IrSi [No. 62], point defect In_Ir | PBEsol on r2SCAN geometries (remark: not checked against measurements) | solution energy of In relative to bulk In and bulk Ir: 1.93 eV
nickel interstitial in amorphous La₂Si₂O₇, charge +2, Fermi level at mid-gap, mean over cells' lowest sites | DFT (r2SCAN) (remark: not checked against measurements; a learned potential made the glass; the glass settled further in some cells) | solution energy referenced to bulk Ni: 1.15 eV | solution energy (atomic Ni reference): -3.44 eV